Calculated properties

formula; space group; system; method; remark; result; experiment
hexagonal SiHCl3; P6_3; P = 2 GPa; HSE06+D3; -; calculated smallest direct gap 7.509 eV; -
stannite Cu2CdSnS4; -; -1% [100] uniaxial strain; r²SCAN; -; calculated smallest direct gap 0.316 eV; unstrained Cu2CdSnS4 (tetragonal, I-42m): band gap 1.39 eV
Cd3Mg3S2Se4; P3m1; -3% uniaxial strain along [11-20]; r²SCAN; -; calculated smallest direct gap 1.651 eV; -
SnCdTe2; P-4m2; -; HSE06; -; calculated smallest direct gap 1.080 eV; -
tetragonal Fr2NaLiSe2; P-4m2; -; sX-LDA; -; "calculated smallest direct gap 2.261 eV; median energy of the optical transitions 5.731 eV"; -
tetragonal KHBr2; I4/mcm; under +1.5% shear between [001] and [100]; PBEsol; -; calculated smallest direct gap 4.422 eV; -
K3Zn2F7; I4/mmm; -; GW (G0W0 from HSE06); -; "calculated smallest direct gap 10.39 eV; median energy of the optical transitions 20.88 eV"; -
trigonal ZnBeSeTe; P3m1; -; DD-r2SCANH; -; calculated smallest direct gap 2.337 eV; -
Si; P43212; -; SCAN+rVV10; -; calculated smallest direct gap 1.673 eV; Si (Fd-3m): smallest direct gap 3.5 eV (298 K, at zone centre)
triclinic C8H6N2O2Te4; P-1; (010) in-plane biaxial strain of +2%, no out-of-plane cell relaxation; HSEsol; doubtful: the k-mesh, or the interpolation on it, may be too coarse; calculated smallest direct gap 0.363 eV; -
orthorhombic AlSe; Pnnm; -; MN12-SX; -; "calculated smallest direct gap 2.728 eV; median energy of the optical transitions 5.962 eV"; -
orthorhombic AlVO4; Cmcm; -; DD-RSH-CAM; -; calculated smallest direct gap 6.323 eV; -